Calculated properties

Zn5SeTe4 [R3m] by PBEsol => θ_D^el 231.1 K
Cd4SSe3 [Pm-3m] by PBE => θ_D^el 248.4 K
Cu3AgO2 [R-3m] by MACE-MPA-0 (machine-learned potential) => θ_D^el 125.6 K
FeW3 [Fm-3m] by PBEsol => θ_D^el 357.3 K
Na2NbO6Ta [R3] by PBEsol => θ_D^el 499.0 K
As2Ga3In2N3 [C2] by PBEsol (remark: doubtful) => θ_D^el 378.4 K
C2Si5Sn [Cm] by MACE-MPA-0 (machine-learned potential) => θ_D^el 485.1 K
CaMgNi4O8 [I-4] by SevenNet-0 (machine-learned potential) => θ_D^el 323.1 K
In2ScN3 [Cmc21] by MACE-MPA-0 (machine-learned potential) => θ_D^el 381.1 K
Fe4Co2NiPd [Pmma] by EAM (force field) => θ_D^el 324.5 K
Al2AsP [Pmn21] by GFN1-xTB (tight binding) => θ_D^el 392.7 K
Al4Co3Ni [Im-3m] by PET-OMat-S (machine-learned potential) => θ_D^el 527.6 K
Hf2SnSiO8 [P-1] by MACE-MPA-0 (machine-learned potential) => θ_D^el 509.2 K
Al2NbO12Sr4Ta [I4/mmm] by SevenNet-0 (machine-learned potential) => θ_D^el 592.1 K
O8Sn3Ti [C222] by PBE => θ_D^el 420.3 K
MgO12Si4Zn3 [C2] by rigid-ion Morse (force field) => θ_D^el 538.5 K
Li4O4Si [Cmcm] by rigid-ion Morse (force field) => θ_D^el 684.4 K
In2PSb [P-4m2] by MACE-MPA-0+D3(BJ) (machine-learned potential) => θ_D^el 201.2 K
CdSnO3 [C2/m] by PBE => θ_D^el 242.5 K
AlCdGaTe4 [I-4] by PET-OMAD-S (machine-learned potential) => θ_D^el 185.1 K
Cu2InSb [P-6m2] by AM05 => θ_D^el 245.9 K
CdMg3O4 [Pm-3m] by PET-MAD-S 1.6 (machine-learned potential) => θ_D^el 661.2 K
AlIn2N3 [Cm] by PET-OMat-S (machine-learned potential) => θ_D^el 475.0 K
PbS2Sn [P4/mmm] by r²SCAN => θ_D^el 252.2 K
HfN2Zr [P2/m] by PET-OMat-S (machine-learned potential) => θ_D^el 519.1 K
La3Te2S [I4/mmm] by r²SCAN => θ_D^el 229.3 K
Fe9GdY2 [R3m] by SevenNet-0 (machine-learned potential) => θ_D^el 287.9 K
Pd3PtRu2Si3 [Amm2] by MACE-MPA-0 (machine-learned potential) => θ_D^el 335.4 K
NbO8Sc2Ta [C222] by PBEsol => θ_D^el 438.8 K
CaCu2Zn3 [P6/mmm] by PET-MAD-S 1.6 (machine-learned potential) => θ_D^el 320.9 K
Li2CuAuO2 [Fmmm] by SevenNet-0 (machine-learned potential) => θ_D^el 289.6 K
MoNi [P4/mmm] by PBEsol => θ_D^el 453.7 K